According to r2SCAN+rVV10, an MFM capacitor of tetragonal (P4mm) KNbO3 (001) with its TiN(001) top and bottom electrodes shorted (17 cation planes thick, ending in KO, rock-salt TiN strained to fit the film, started as one domain, polarity named as it started, planes counted from the interface that the polarization points away from) (remark: not checked against measurements; the electrode is strained by up to 6.0%; the film split into two opposed domains, so its polarization and field are only means) has an out-of-plane polar cation–anion displacement in cation layer 13 of -0.08 Å, an out-of-plane polar cation–anion displacement in cation layer 14 of -0.15 Å, an out-of-plane polar cation–anion displacement in cation layer 15 of -0.13 Å, an out-of-plane polar cation–anion displacement in cation layer 16 of -0.19 Å and an out-of-plane polar cation–anion displacement in cation layer 17 of -0.38 Å.